Computed values

| formula | system | functional | remark | orders of magnitude by which uptake on Ru(0001) is faster than on Si3N4 at 150 °C | orders of magnitude by which uptake on Ru(0001) is faster than on Si3N4 at 250 °C | orders of magnitude by which uptake on Ru(0001) is faster than on Si3N4 at 350 °C |
|---|---|---|---|---|---|---|
| bare Ru(0001) versus amorphous Si3N4 with 4.3 NH2 and 4.3 NH per nm² | initial uptake of bis(ethylcyclopentadienyl)ruthenium after the inhibitor benzotriazole (100 Pa; a layer with a one-molecule gap in each cell wherever it stays), precursor gas at 10 Pa | transition-state theory on rev-vdW-DF2//r2SCAN+rVV10 (no better than guessing on published processes) | this method missed its lab check on sticking probabilities; first steps on ideal surfaces, not a film's selectivity; one patch of a glass that a learned potential made; the slab has a lower form; this approach missed its lab check on selectivity; uptake on Ru(0001) may be too high | 28.8 | 24.3 | 21.2 |